Calculated properties

Q: What does rev-vdW-DF2 give for Al(Me-amd)(CH3)2 adsorbed on Cu(111) (Me-amd: N,N'-dimethylacetamidinate)?
A: The shortest bond from adsorbate Al to surface Cu is 2.61 Å, the shortest bond from adsorbate N to surface Cu is 2.02 Å, the Al-C bond length within the adsorbate is 1.99 Å, the Al-N bond length within the adsorbate is 2.01 Å, the longest C-N bond length within the adsorbate is 1.48 Å and the C-C bond length within the adsorbate is 1.51 Å.